Computed values

zinc-blende CdTe in F-43m, Ga on Cd's site / HSE06 / d_min(Ga–Te), q = +1 2.66 angstrom / Ga displacement from the ideal lattice site, charge state +1 0.01 angstrom